DFT results

compound  symmetry  system  theory  remark  result
OBO* → BO* + O* on Rh(211)  -  -  r2SCAN+rVV10//rev-vdW-DF2  the same calculation in rev-vdW-DF2 missed its lab check; the barrier may be too low, as DFT didn't follow the whole path; the slab's lower magnetic state isn't used  activation energy (Ea) relative to the adsorbed reactant state 1.54 eV
WSi2  I4/mmm, no. 139  aluminum dopant on a silicon site (Al_Si)  r2SCAN + defect scattering theory  not checked against measurements; only the initial slope, as a whole at.% may add far less; may not be converged with the cell's size  direction-averaged residual resistivity per atomic percent in the dilute limit 7.70 μΩ cm per at.%; residual resistivity increase per at.% of defects along [100], dilute limit 7.80 μΩ cm per at.%; specific residual resistivity along the c axis (dilute limit) 7.49 μΩ cm per at.%
amorphous SiO2 with an OH coverage of 4.1 nm⁻²  -  etch step (*O)2SiF2 + HF(g) → (*O)SiF3 + *OH (HF breaking the Si-O back bond; once the site has reacted with 1 HF), Si site, starting bonds (Å): F 1.57, F 1.57, O 1.61, O 1.61, cell 1.45 nm²  r2SCAN+rVV10  one patch of a glass that a learned potential made; one site of one small amorphous model; the surface is metastable, as it has a lower form  silicon-fluorine distance in the transition-state geometry, for the bond that forms 1.90 angstrom; oxygen-hydrogen distance in the transition-state geometry, for the bond that forms 1.17 angstrom; fluorine-hydrogen distance in the transition-state geometry, for the bond that breaks 1.20 angstrom; silicon-oxygen distance in the transition-state geometry, for the bond that breaks 1.77 angstrom; lower bound on the imaginary frequency of the transition state 692 cm⁻¹
wurtzite AlN co-doped with Li (4.17% of cation sites) and P (4.17% of cation sites)  -  zero stress, one Al44Li2P2N48 special quasirandom structure (SQS)  r2SCAN+rVV10  -  effective coordination number around N 3.8; mean bond length around N 1.870 angstrom